Computed values

r2SCAN predicts that MoBe8Si7As12P4 [P1] has a calculated band gap of 0.79 eV.